Computed values

LDA on r2SCAN+rVV10 geometries predicts that a vacuum-separated HfO₂ (101) slab containing 8 cation planes and constructed from the non-centrosymmetric orthorhombic structure (space group Pca2_1) (polar axis: c, cell area: 36 Å², adsorbed H₂O: 1 per face, H⁺ moved from positive to negative face: 1) (remark: not checked against measurements; sensitive to the arrangement of H) has a vacuum level difference between the polar faces (positive minus negative) of -0.21 eV.
HSE06 ΔSCF on r2SCAN geometries gives an O atom (neighbours Ga at 1.85 Å (which has 4 O), Ga at 1.92 Å (5 O), Zn at 1.99 Å (4 O)) in amorphous oxide with a metal composition of In:Ga:Zn = 2:1:2 (defect-free quenched configuration #3) (remark: not checked against measurements; a learned potential made the glass) an O 1s binding energy relative to the average for oxygen in the defect-free film of 0.02 eV.
r2SCAN ΔSCF on HSE06 geometries gives a Si atom (bonded to 2 Si at 2.36 to 2.37 Å and 2 Ge at 2.40 Å; 7.4 Å into the Si0.5Ge0.5 from the Si0.5Ge0.5/SiO2 interface at the channel's lower face) in a stack of HfO₂/SiO₂ on s-Si₀.₅Ge₀.₅(001) (pseudomorphic to Si) (remark: atoms' shifts narrowly missed their lab check; one small model of the interface; the alloy is an ordered stand-in; the frozen core made Si's shifts 12% too large in test molecules) a ΔEB(Si 2p) referenced to the average line position inside the Si₀.₅Ge₀.₅ of 0.07 eV.
LAK on r2SCAN geometries predicts that an In atom (bonded to 5 O; to 4 O without the defect; 2.96 Å from the defect) at interstitial H (charge -1; as a hydroxyl; nearest metals Zn at 2.6 Å, In at 2.7 Å, In at 2.8 Å, In at 3.0 Å and Ga at 3.2 Å) in amorphous oxide with a metal composition of In:Ga:Zn = 2:2:1 (remark: such values missed their lab check, which had only other elements; a learned potential made the glass; metals trap two of the electrons, and in HSE06 such forms are almost never as stable as charge +1; includes a lasting rearrangement of the glass) has a ¹¹⁵In quadrupolar coupling constant C_Q of -151 MHz.
rev-vdW-DF2 predicts that the band of the Si-Si stretch of SiH2 bonded to Cl and Si (mixed with the motion of the slab's own bonds; one mode per cell) at the reacting site after the step SiH2Cl2(g) → SiH2Cl* + Cl* (at the two atoms of one dimer (bare Si and bare Si)) on otherwise H-covered Si(001)-2×1 (2.4 nm² cell) (remark: not checked against measurements; the product may have lower forms) has an IR intensity per cell from the dynamic dipole normal to the surface of 1.3 km/mol.
r2SCAN gives Ti at the Ga position (TiGa) in beta-gallium oxide (charge state +1, on the octahedral gallium site) an on-site force constant of Ti along the softest direction of 19.1 eV/Å², a middle eigenvalue of the on-site force-constant matrix of Ti of 22.5 eV/Å² and an on-site IFC of Ti (stiffest axis) of 26.0 eV/Å².
PBE0-D3(BJ) predicts that the gas-phase reaction SeHPh → Se + C6H6 has a magnitude of the imaginary vibrational frequency at the first-order saddle point of 234 cm-1, a TS Se-H bond distance (cleaving bond) of 2.059 angstrom, a TS Se-C bond distance (cleaving bond) of 2.182 angstrom and a TS C-H bond distance (bond being made) of 1.112 angstrom.
RPBE-D3//r2SCAN+rVV10 gives AlH3(NEtMe2) adsorbed on α-cristobalite SiO2(101) with 4.9 single silanols per nm² (coverage 0.61 per nm², intact) (remark: the same calculation in r2SCAN+rVV10 missed its lab check) an Ead (negative values indicate attraction to the surface) of -0.69 eV.